First-principles data

With PET-OMAD-S (machine-learned potential), we obtain for ordered In₀.₂₅Al₀.₂₅Ga₀.₅P [Amm2] (with the lattice vectors of InAlGa₂As₄) (remark: without LO-TO splitting) a maximum zone-center phonon frequency (no LO-TO splitting) of 345 cm-1.

Calculations on W₂SnSe₆ [C2/m] with r2SCAN+rVV10 yield a theoretical bandgap energy of 0.00 eV.

Calculations on ordered RbCuTe₀.₅Se₀.₅ [Amm2] with hybrid DFT (HSE06) yield a theoretical bandgap energy of 2.48 eV.

Calculations on HgIn2SeTe3 [P1] with DFT (r2SCAN) yield a harmonic mean of the directional hole effective masses of 0.220 m_0.

Calculations on AlFe₂Si [P4/mmm] (-3.6% biaxial strain parallel to (100)) with MS-B86bl yield a mean density of states in a window of roughly ±0.2 eV centred on EF of 0.707 states/eV per atom, a mean Fermi speed of 3.046 10⁵ m/s, an E_strained − E_unstrained of 38.45 meV/atom and a mean in-plane stress σ∥ (positive = tensile) of -16.80 GPa.

With DFT (r2SCAN), we obtain for zinc oxide [F4̄3m] (+2.4% strain along [001], no Poisson relaxation) a softest optical mode frequency at q = 0 (negative if unstable) of 367.4 cm-1.

Calculations on MgCdSi2P4 [I-4] with PET-OMAD-S (machine-learned potential) yield a bulk modulus B of 78 GPa.

Calculations on Al₂CuLiS₄ [I4̄] with DFT (r2SCAN) yield a ρ_calc of 2.769 g cm⁻³, an avg. NN distance rNN of 2.285 Å, a unit-cell edge length a of 5.396 Å, a lattice parameter c of 10.41 Å and a mean distance between the sulfur site and the 4 closest atoms of 2.310 Å.

Calculations on Cu₂MgBaP₂ [P3̄m1] (-0.5% biaxial strain parallel to (112̄0)) with DFT-PBEsol yield a mean density of states in a window of roughly ±0.2 eV centred on EF of 0.105 states/eV per atom, an E_strained − E_unstrained of 0.451 meV/atom and a mean in-plane stress σ∥ (positive = tensile) of -0.815 GPa.

With EAM (force field), we obtain for CuAl2-type Ta2Ni [I4/mcm] (-1% biaxial strain in the (100) plane) (remark: without LO-TO splitting) a maximum zone-center phonon frequency (no LO-TO splitting) of 310 cm-1.

Calculations on wurtzite boron nitride with rVV10 yield a ΔHf of -1.21 eV per atom. Experimentally, it has a formation enthalpy of -262 kJ/mol, or -1.36 eV/atom (w-BN (wurtzitic), 298 K, derived from measured w-BN to h-BN transformation enthalpy, differential scanning calorimetry).

Calculations on Pd6In3Ti2Ga [Cmmm] with DFT-PBEsol (remark: without LO-TO splitting) yield a maximum zone-center phonon frequency (no LO-TO splitting) of 266 cm-1.

Calculations on Sr2PdPtGe6 [Amm2] with AM05 (remark: doubtful: it includes the strain energy of another functional's geometry) yield a mixing energy relative to SrPdGe₃ and SrPtGe₃ in the I4mm structure of 1.180 meV/atom.

With rev-vdW-DF2, we obtain for PbLi₂Cl₄ [C2/m] an average volume per atom of 25.6 Å³/atom.

Calculations on gallium tantalate [Cmmm] ([010] axis strained uniaxially by +3%) with DFT (LDA) yield an E_strained − E_unstrained of 6.903 meV/atom and a uniaxial stress σ (positive in tension) of 6.610 GPa.

With DFT (LDA), we obtain for Fe₂Mn [Cmcm] (remark: doubtful: it includes the strain energy of another functional's geometry) a ΔHf of -0.17 eV per atom.